With DFT (r2SCAN), we obtain for interstitial N at the coincidence interface of Si-terminated NiSi2(111) with N-terminated TiN(111) (one solute atom per 0.88 nm², matched at 7:12 surface cells, rotated by 10.9°, TiN strained by -2.8% and -2.8%) (remark: not checked against measurements; an idealized interface, with no sites tried inside the TiN; the fracture surfaces are metastable; the conductor would break within itself first) a free-surface segregation energy from an interstitial site in bulk NiSi2 (negative if bound) (solute on the TiN fracture surface) of -1.16 eV.
With LAK on r2SCAN geometries, we obtain for an O atom (neighbours Ga at 1.87 Å (which has 4 O), Ga at 1.91 Å (4 O), In at 2.33 Å (6 O), In at 2.37 Å (7 O); 3.96 Å from the defect) at an O vacancy (charge 0; the missing O was bonded to 3 In and 1 Ga; nearest metals In at 2.0 Å, In at 2.1 Å, In at 2.1 Å, Ga at 2.3 Å and Ga at 4.0 Å) in amorphous In-Ga-O with In:Ga = 2:1 (remark: such values missed their lab check; a learned potential made the glass; it may ionize in a larger cell) a quadrupole coupling C_Q of ¹⁷O of -3.84 MHz and a field-gradient asymmetry η of 0.14.
Calculations on Y diffusion along the coincidence interface of Rh(111) with Al-terminated α-Al2O3(0001) (3:1 lattice match, 30° rotation, strains of -2.2% and -2.2% in Al2O3) with DFT (PBEsol) (remark: the same calculation in r2SCAN missed its lab check; an idealized interface; the cell's two interfaces act on each other across the thin layer) yield an activation energy including any defect formation (along [-101]) of 2.36 eV, an activation energy including any defect formation (along [1-21]) of 2.36 eV, an activation energy in the easiest direction minus the bulk's of -1.10 eV and an activation energy in the easiest direction minus the bulk's, plus the segregation energy of -3.04 eV.
Calculations on Ni(PF3) adsorbed on Ni-terminated δ-Ni2Si(100) (axes b < a < c) precovered with 15.3 Si per nm² (1.05 nm² cell) with RPBE//rev-vdW-DF2 (remark: the same calculation in rev-vdW-DF2 missed its lab check on clean surfaces) yield a formation energy (against Ni(s), HF(g), PH3(g) and H2(g)) of -2.22 eV and a change in adsorption energy from the clean surface (positive if weaker) of 0.03 eV.
With hybrid DFT (HSE06), we obtain for a V_O–Cl complex near the o-Hf0.5Zr0.5O2(100)/a-Al2O3 interface (distance from interface 1 into the amorphous Al2O3: 0.0 Å) (remark: one site in one model) a net spin moment (charge state +1) of 0.00 μB, a length of the Cl atom's shortest bond, to Al (charge state +1) of 2.410 Å and an intrinsic atomic orbital (IAO) charge of the Cl atom (charge state +1) of -0.04 e.
With HSE06 on r2SCAN+rVV10 geometries, we obtain for Ca+Ge co-substituted GaN in the zinc blende structure (cation site fractions: Ca 4.17%, Ge 4.17%) (zero stress, one Ga44Ca2Ge2N48 special quasirandom structure (SQS)) (remark: not checked against measurements) a highest filled level relative to the wurtzite phase's (aligned at the anions) of 0.44 eV and a lowest empty level relative to the wurtzite phase's (aligned at the anions) of -0.19 eV.
Calculations on C on Al's site next to Ca on Al's site in alpha-Al2O3 [R-3c] (charge -1, spin 1/2, about C1 symmetry, nucleus: Al with 6 O at 1.83 to 1.97 Å, 2.7 Å from the atom with the most spin) with DD-PBE0 on HSE06 geometries yield a net spin on the atom (in its Voronoi cell) of 0.009 electrons.
Calculations on a complex of Hf-site Sr and an interstitial H atom in m-hafnium(IV) oxide (charge 0, spin 1/2, about C1 symmetry, nucleus: O with 2 Hf at 2.03 to 2.10 Å, 1 O at 2.08 Å and 1 Sr at 2.36 Å, with the most spin) with r2SCAN on HSE06 geometries (remark: this charge is never the stable one) yield a quadrupole coupling eQVzz/h of ¹⁷O of -8.33 MHz and a net spin on the atom (in its Voronoi cell) of 0.529 electrons.
Calculations on the recoil ejection of H from the surface of Si(100)(2×1) with H–Si–Si–H dimers after taking up 3.4 × 10¹⁴ HCl/cm² (H recoil perpendicular to and away from the surface, site 2.10 Å below the outermost atom, 1 H–Si surface bond, cell area 1.18 nm², 0 K) with r2SCAN+rVV10 on r2SCAN geometries (remark: the same calculation in r2SCAN missed its lab check on differences between elements' cohesive energies) yield a frozen-atom removal energy (to take neutral H far away with every atom frozen) of 3.51 eV.
With harmonic transition-state theory on rev-vdW-DF2, we obtain for the step AlI3* → AlI2* + I* on I-precovered IrAl(110) (Al/Ir termination, 4.9 I nm⁻²) (A = 1.02 nm²) (remark: this method missed its lab check on clean surfaces' barriers; any barrier to entering the layer is left out; may be too fast, as any rise to the separated fragments isn't counted) a log10 of the reaction probability per collision from the gas (300 °C, if the layer doesn't block it) of -1.5.
With DFT (PBEsol), we obtain for disorder due to antisite defects in Ni3Al (trinickel aluminide) [Pm-3m, no. 221] (S = 0.00, where S = 1 is full order and S = 0 a random alloy, magnetic moments started ferromagnetic) (remark: any ferromagnetism of this host is weak, and may not be real) a mean size of an atom's magnetic moment of 0.03 μB and a largest size of an atom's magnetic moment of 0.42 μB.
With HSE06 ΔSCF on r2SCAN geometries, we obtain for an In atom (neighbours O at 2.05, 2.06, 2.19 and 2.45 Å; H at 1.83 Å; nearest metal In at 3.12 Å; 1.83 Å from the defect) at an O vacancy holding one H (charge +1; as H on metal; the missing O was bonded to 4 In; nearest metals In at 2.0 Å, In at 2.3 Å, In at 2.4 Å, In at 2.8 Å and In at 4.0 Å) in In2O3 in the amorphous phase (remark: not checked against measurements; a learned potential made the glass; without the cell's charged background, about 0.2 eV higher per unit of positive charge) a core-level In 3d binding-energy shift (relative to its element's mean in the defect-free film) of 0.69 eV.
Calculations on one impact of a neutral 25 eV Ar atom on TiN(100) surface without adsorbates (incidence angle 0° from the normal, aiming point displaced 0.1 Å from the centre of the widest gap between the outermost atoms, closest approach of the incident line 1.40 Å to one topmost N and 1.58 Å to another, substrate temperature 0 K) with r2SCAN molecular dynamics (remark: one trajectory, not a mean) yield a greatest depth of the Ar (below the host's highest atom, negative above it) of -0.45 Å, a closest approach of the projectile to any N atom of 1.93 Å, a closest approach of the projectile to any Ti atom of 1.81 Å, a greatest recoil energy of any of the slab's Ti atoms of 4.01 eV and a greatest recoil energy of any of the slab's N atoms of 2.30 eV.
With hybrid DFT (HSE06), we obtain for a complex of Al-site Hf and Al-site Ti in AlN (aluminium nitride) (spin-3/2 center with charge -1 and roughly C1 symmetry) (remark: the ground state is unsure) a net spin on all the Al atoms of 0.35 electrons, a net spin on all the Hf atoms of 0.46 electrons, a net spin on all the N atoms of 0.52 electrons and a net spin on all the Ti atoms of 1.67 electrons.
Calculations on an interstitial O2 in amorphous InGaZnO_x (In:Ga:Zn = 1:3:6) with DFT (r2SCAN) (remark: a learned potential made the glass; not checked against measurements; only 4 of 8 sites gave a value; it may sooner change its charge at most sites; a lower hop is often missed; one hop doesn't show how mobile it is; the sites that gave a value needn't be typical) yield a standard deviation over sites beside voids of the lowest single-hop barrier (charge 0, O2 moves to another place) of 0.83 eV.
Calculations on Si3Ge (P-4m2) with Te on 0.521% of the Si sites (1.9×10²⁰ cm⁻³) (ordered alloy, periodic array of neutral dopants, site beside 2 Si and 2 Ge, at the undoped r2SCAN lattice, site symmetry mm2) with DFT (r2SCAN) (remark: the same calculation in HSE06 missed its lab check; another form is close in energy, and other methods may prefer it) yield a change from spin-orbit coupling in the optical effective mass (undoped host with as many electrons in rigid bands) of 0.0 %.